Formula  Symmetry  Functional  Distance from magnesium to the furthest atom in its first coordination sphere [Å]
magnesium aluminum arsenide Mg10AlAs  Amm2, #38  PBEsol  3.272